Computed values

crystal  symmetry  system  method  remark  result
Sn5Si2Ge7  R3m  neutral interstitial H atom (H_i), calculated in a cell of 42 atoms  r2SCAN meta-GGA  -  displacement d_max of the most displaced host atom 1.820 angstrom
Co4Pt5Ni4  I4/m  -  GGA-PBEsol  -  heat of formation -0.04 eV per atom
Cr2TiO4  Fddd  neutral vacancy on the Cr sublattice (VCr), 28-atom simulation cell, with respect to the elemental phases  r²SCAN+rVV10  doubtful: it relaxed to a cell whose proportions differ from the given one's by over 8%  ΔEf 1.71 eV
BaOsFeO6  P312  neutral Os interstitial, 27-atom cell, from the pure elements  r²SCAN+rVV10  doubtful: it includes the strain energy of another functional's geometry  ΔEf 0.58 eV
(0001)-oriented Ca3InN3 surface  P6_3/m  12.5 Å thick  r2SCAN meta-GGA  -  calculated min. direct gap 1.238 eV
LaSc2Al2  P4/mbm  -  SevenNet-l3i5 (machine-learned potential)  -  polycrystalline shear modulus in the Voigt-Reuss-Hill approximation 26.17 GPa; Young's modulus (Voigt–Reuss–Hill average) 68.63 GPa; stiffness matrix element C11 92.75 GPa; stiffness matrix element C12 50.79 GPa; stiffness matrix element C13 36.05 GPa; stiffness matrix element C33 114.1 GPa
Mg4MnPd5  P4/mmm  (110) surface, 6.4 Å film  r2SCAN meta-GGA  not the ground state  magnetic moment 0.44 μ_B/atom
(100)-oriented CaZn2GaAl surface  I-4m2  4.1 Å thick  EV93  -  DOS within ~0.2 eV of EF 0.682 states/eV per atom
NpSbTe  P4/nmm  neutral Te-on-Sb antisite, 24-atom cell  HISS  -  net magnetic moment of the simulation cell (spin only) 31.73 μB; maximum atom-resolved spin moment 3.824 μB
CoCu5Al  R3m  -  r²SCAN+rVV10  -  DOS within ~0.2 eV of EF 0.404 states/eV per atom; spin polarization near EF -27.93 %; maximum atom-resolved spin moment 1.977 μB
Tl2ZrSe3  P21/m  neutral Se vacancy (3-fold site), 24-atom cell  HSE06 hybrid DFT  -  average nearest-neighbor outward relaxation at the defect site 0.290 angstrom; displacement d_max of the most displaced host atom 0.334 angstrom
MgIn8  I4/mmm  -  HSE06 hybrid DFT  without LO-TO splitting  highest Γ-point phonon frequency 150 cm^-1
NbSe2  Cm  Sb substituting for Se (site 2 of 2), 1 in 24  optB88-vdW  doubtful: the cells may differ in a second way, such as a distortion that only some of them made, so their differences needn't come from the stated change  DOS within ~0.4 eV of EF 0.683 states/eV per atom
MgPt9Al2  P4/mmm  -  OFR2  -  DOS within ~0.4 eV of EF 0.653 states/eV per atom
HfZr5P6  C2/m  Ta-for-Zr substitution (TaZr) (site 3 of 3), 1 of 15 replaced  AM05  -  DOS within ~0.4 eV of EF 0.510 states/eV per atom
CsRu2As2  I4/mmm  neutral O interstitial, 25-atom cell, from the pure elements  r2SCAN meta-GGA  -  ΔEf -2.15 eV
W3Ni2N  P4_132  C-for-N substitution (CN), 1 of 4 replaced  SCAN+rVV10  -  DOS within ~0.4 eV of EF 0.617 states/eV per atom
Th3N4  R-3m  Y substituting for Th (4-fold site), 1 in 21  r²SCAN+SOC  doubtful: it includes the strain energy of another functional's geometry  substitution energy 1.37 eV
(100)-oriented CaRuSn surface  P4/nmm  6.8 Å thick  GGA-PBEsol  -  calculated band-gap energy 0.00 eV
(11-20)-oriented AuCuSn2 surface  R-3  3.7 Å thick  r2SCAN meta-GGA  -  surface energy σ 0.59 J/m2
HfSnSe4  P2_1/m  two-dimensional crystal, layer number N = 1  HSE06+D3  -  calculated min. direct gap 1.793 eV
LaY2B6  R-3m  -  r2SCAN meta-GGA  -  bulk modulus B0 129 GPa
HgZnSTe  P2  Bi-for-Te substitution (BiTe) (next to 1 Hg and 3 Zn), 1 of 6 replaced  MACE-MPA-0+D3(BJ) (machine-learned potential)  -  substitution energy 1.03 eV
FeCoPt3Ni4  Cm  -  r2SCAN meta-GGA  -  atomic volume 12.5 A^3/atom